Simulation summary

| Crystal | Case | Functional | Remark | Result |
|---|---|---|---|---|
| a 5-atom Re cluster on bare GaN(10-10) | lowest form found, unreacted with the surface | rev-vdW-DF2 | the same calculation in r2SCAN+rVV10 missed its lab check; a larger cell may hold a lower, longer shape | formation energy per atom with respect to bulk metal 2.62 eV; mean adsorption energy per atom relative to free atoms (positive = exothermic) 5.46 eV |
| 4-atom Nb cluster on bare β-Si3N4(0001) | lowest-energy isomer identified, without surface reaction | r2SCAN+rVV10 | this method missed its lab check; an atom lies within the surface; the surface is metastable, as it has a lower form | formation energy per atom with respect to bulk metal 0.12 eV; mean adsorption energy per atom relative to free atoms (positive = exothermic) 6.64 eV; fragmentation energy into adsorbed clusters of 2 and 2 atoms 0.12 eV |
| Co_5 on α-cristobalite SiO2(101) with 4.9 Cl/nm² | lowest-energy isomer identified, without surface reaction | rev-vdW-DF2 | the same calculation in r2SCAN+rVV10 missed its lab check; rests on an intact structure that is metastable against reacting with the surface; a cluster changed between flat and heaped in this method; the flat form may be barely stable, or a saddle; the heaped form may be barely stable, or a saddle | formation energy per atom with respect to bulk metal 2.58 eV; mean adsorption energy per atom relative to free atoms (positive = exothermic) 2.59 eV; fragmentation energy into adsorbed clusters of 3 and 2 atoms 3.49 eV |